Calculated properties

We ran ωB97M-V/SMD//B3LYP-D4 on the first transition state in the aqueous cleavage of the Zr-O bond of Zr(OH)3-OZr(OH)3 (a cluster model of ZrO2) by H3PO4 (1 further explicit water, etchant at 1 mol/L, a path on which the metal first binds the new group; at this point: Zr-O forms) and found that its Wiberg bond order between the central Zr and the leaving O is 0.88, its IAO net charge q(Zr) of the central atom is 1.83 e, its IAO partial charge of the leaving oxygen atom is -0.82 e and its Wiberg bond order (WBO) of the forming zirconium–oxygen bond is 0.05. We ran ωB97M-V/SMD//B3LYP-D4 on the second transition state in the aqueous cleavage of the Zr-O bond of ZrF3-OSi(OH)3 (a cluster model of a silicate of Zr) by F⁻ (3 further explicit waters, etchant at 1 mol/L, a path on which the metal first binds the new group; at this point: 2 H transfers) and found that its Wiberg bond order between the central Zr and the leaving O is 0.37, its IAO net charge q(Zr) of the central atom is 1.85 e and its IAO partial charge of the leaving oxygen atom is -0.94 e.